DFT results

crystal; symmetry; functional; formation energy [eV per atom]; observed
ZrSn2; Fddd; HSE06; -0.31; -
Zn3Cu2Ni2Ge; Pmmn, no. 59; r2SCAN+rVV10; -0.17; -
SnMn8C4; I4/m, no. 87; r²SCAN; -0.04; -
Ni(NO3)2 (nickel dinitrate); P-3, no. 147; r2SCAN+U+rVV10; -0.58; Ni(NO3)2 (phase not stated): formation enthalpy -0.4891 eV/atom (298 K)
Hf6BaN9; R-3, no. 148; r²SCAN; -1.69; -
Al3W; C2, no. 5; r²SCAN; -0.09; -
Be3ZnTe4; Pmn2_1, no. 31; HSE06; -0.51; -
Ga3Mg2Ag2NaS8; Pc, no. 7; HSE06; -0.98; -
Ag2BaAs2; I4/mmm, no. 139; r²SCAN; -0.56; -
Al2TeS4; I4/m, no. 87; r²SCAN; -0.87; -
Ti2Zr2C3; C2/m, no. 12; r²SCAN; -0.93; -
SnBe2SiAs4; P2_1, no. 4; r²SCAN; -0.25; -
Ti4Zr5N10; P-1, no. 2; r²SCAN; -1.87; -
Bi2PtO4; P-1; r2SCAN+D4; -1.04; -
Zr2Y6NaN9; P-6m2, no. 187; r²SCAN; -1.78; -
Be3MgPo2Te2; Pmm2, no. 25; r2SCAN+rVV10; -0.39; -
Zr2Cu3N2S3; R3m, no. 160; r²SCAN; -1.09; -
TaZrS4; P2/m, no. 10; r2SCAN+D4; -1.47; -
NaLiGeWN4; I-4, no. 82; r²SCAN; -0.44; -
HfSc2HgS6; C2/m, no. 12; HSEsol; -1.66; -
CoTh; P6_3/mmc, no. 194; r2SCAN+rVV10; -0.13; -
AlZnMgAgO4; Pc, no. 7; r²SCAN; -2.17; -
SnAc2O; P3_121, no. 152; r²SCAN; -1.97; -
Sr4TaN4; P-1; r²SCAN; -1.14; -